Simulation summary

## O_i point defect near the interface of a-SiO2 on a-InGaZnO4, 1.2 Å into the amorphous InGaZnO4 from interface 1, bonded to 1 In + 1 O at charge +2, bonded to 2 Ga + 1 In at charge -2
HISS results
remark: one site in one model; shallow levels aren't counted; includes a wider rearrangement of the stack; the defect moves or rebonds away from this site
stable charge with the Fermi level at the VBM of amorphous InGaZnO4: 2 e
stable charge with the Fermi level at the CBM of amorphous InGaZnO4: -2 e

## missing O atom with S added, near the boundary of amorphous HfO2 on amorphous InGaZnO4, 0.0 Å into the amorphous HfO2 from interface 1
HISS results
remark: one site in one model; shallow levels aren't counted; the defect moves or rebonds away from this site; includes a wider rearrangement of the stack; a more oxidized form may be more stable
stable charge with the Fermi level at the VBM of amorphous InGaZnO4: 6 e
stable charge with the Fermi level at the CBM of amorphous InGaZnO4: 0.00 e